First-principles data

r2SCAN+rVV10 with HSE06 band edges predicts that interstitial H in h-BN (space group P63/mmc) has an E_ZPL (electron capture, initial charge 0) of 2.92 eV, a lattice relaxation energy for electron capture by the 0 charge state of 1.00 eV, a mean phonon energy ħω for electron capture at q = 0 of 141 meV, a lower-bound estimate of the Huang–Rhys parameter S for electron trapping in charge state 0 of 7.1, a configuration-coordinate crossing-point barrier for electron capture by the 0 charge state of 0.93 eV and an emission FWHM at 300 K for electron capture in charge state 0 of 0.89 eV.
r2SCAN with HSE06 band edges + a polaron self-interaction correction gives the K_Al defect in α-alumina (space group No. 167) an E_ZPL (electron capture, initial charge -1) of 5.07 eV, a lattice relaxation energy for electron capture by the -1 charge state of 1.49 eV, a mean phonon energy ħω for electron capture at q = -1 of 88 meV, a lower-bound estimate of the Huang–Rhys parameter S for electron trapping in charge state -1 of 16.9, a configuration-coordinate crossing-point barrier for electron capture by the -1 charge state of 2.16 eV and an emission FWHM at 300 K for electron capture in charge state -1 of 0.88 eV.
HSE06 gives the Ag_Ge defect in zinc-blende Ge0.5Si0.5 (space group No. 216) an E_ZPL (electron capture, initial charge 0) of 0.57 eV.
HSE06 predicts that the W_i defect in germanium (remark: an unsure finite-size correction; a lower state may be missing; this method missed its lab check on levels) has a ZPL position for hole capture by a center of charge 0 of 0.46 eV, a Franck–Condon relaxation energy on hole trapping by the 0 charge state of 0.47 eV, a mean phonon energy Eph for capture of a hole by the 0 charge state of 13 meV, a HR factor S, lower limit (h⁺ capture, charge state 0) of 35.6 and a classical barrier height Eb for nonradiative h⁺ capture at q = 0 of 0.00 eV.
HSE06 gives the Sb_Ge defect in cristobalite-like germanium diselenide (space group No. 122) (remark: a charge may not be stable; this method missed its lab check on levels) an E_ZPL (electron capture, initial charge 0) of 1.25 eV, a lattice relaxation energy for electron capture by the 0 charge state of 0.50 eV, a mean phonon energy ħω for electron capture at q = 0 of 20 meV, a lower-bound estimate of the Huang–Rhys parameter S for electron trapping in charge state 0 of 24.6, a configuration-coordinate crossing-point barrier for electron capture by the 0 charge state of 0.28 eV and an emission peak energy for radiative electron capture in charge state 0 of 0.75 eV.
DD-RSH-CAM gives the Ga_Si defect in sinoite (disilicon dinitride oxide) (remark: a lower state may be missing; this method missed its lab check on levels) an E_ZPL (electron capture, initial charge 0) of 6.25 eV, a lattice relaxation energy for electron capture by the 0 charge state of 1.25 eV, a mean phonon energy ħω for electron capture at q = 0 of 93 meV, a lower-bound estimate of the Huang–Rhys parameter S for electron trapping in charge state 0 of 13.4, a configuration-coordinate crossing-point barrier for electron capture by the 0 charge state of 4.98 eV and an emission peak energy for radiative electron capture in charge state 0 of 4.99 eV.
r2SCAN+rVV10 with HSE06 band edges gives the Sr_Mo defect in molybdenite (molybdenum disulfide) (space group No. 194) (remark: a lower state may be missing) a ZPL position for hole capture by a center of charge -2 of 0.94 eV, a Franck–Condon relaxation energy on hole trapping by the -2 charge state of 0.06 eV and a FWHM at 300 K of the luminescence from hole capture by a centre of charge -2 of 0.13 eV.
r2SCAN with HSE06 band edges predicts that the Sb_Al defect in alpha-aluminum fluoride has an E_ZPL (electron capture, initial charge +1) of 6.34 eV, a lattice relaxation energy for electron capture by the +1 charge state of 1.89 eV, a mean phonon energy ħω for electron capture at q = +1 of 81 meV, a lower-bound estimate of the Huang–Rhys parameter S for electron trapping in charge state +1 of 23.4, a configuration-coordinate crossing-point barrier for electron capture by the +1 charge state of 2.61 eV and an emission FWHM at 300 K for electron capture in charge state +1 of 0.96 eV.
DD-RSH-CAM gives the Ti_i defect in wurtzite cadmium selenide (remark: a lower state may be missing; this method missed its lab check on levels) an E_ZPL (electron capture, initial charge +3) of 1.77 eV, a lattice relaxation energy for electron capture by the +3 charge state of 0.38 eV, a mean phonon energy ħω for electron capture at q = +3 of 21 meV, a lower-bound estimate of the Huang–Rhys parameter S for electron trapping in charge state +3 of 18.2, a configuration-coordinate crossing-point barrier for electron capture by the +3 charge state of 1.27 eV and an emission peak energy for radiative electron capture in charge state +3 of 1.39 eV.
HSE06 predicts that interstitial C in zinc-blende InP (space group F-43m) (remark: a lower state may be missing; this method missed its lab check on levels) has a ZPL position for hole capture by a center of charge 0 of 0.83 eV, a Franck–Condon relaxation energy on hole trapping by the 0 charge state of 0.41 eV, a PL peak position for radiative hole capture by the 0 charge state of 0.42 eV and a FWHM at 300 K of the luminescence from hole capture by a centre of charge 0 of 0.40 eV.
DD-RSH-CAM gives the Al_Sn defect in rutile tin dioxide (space group No. 136) (remark: this method missed its lab check on levels) an E_ZPL (electron capture, initial charge 0) of 2.12 eV, a lattice relaxation energy for electron capture by the 0 charge state of 1.44 eV, a mean phonon energy ħω for electron capture at q = 0 of 56 meV, a lower-bound estimate of the Huang–Rhys parameter S for electron trapping in charge state 0 of 25.5 and a configuration-coordinate crossing-point barrier for electron capture by the 0 charge state of 0.08 eV.
r2SCAN with HSE06 band edges + a polaron self-interaction correction predicts that the Nb_Zn defect in indium gallium zinc oxide (space group No. 160) (remark: an unsure finite-size correction) has a ZPL position for hole capture by a center of charge +2 of 2.59 eV, a Franck–Condon relaxation energy on hole trapping by the +2 charge state of 1.03 eV, a mean phonon energy Eph for capture of a hole by the +2 charge state of 72 meV, a HR factor S, lower limit (h⁺ capture, charge state +2) of 14.4, a classical barrier height Eb for nonradiative h⁺ capture at q = +2 of 0.59 eV and a FWHM at 300 K of the luminescence from hole capture by a centre of charge +2 of 0.68 eV.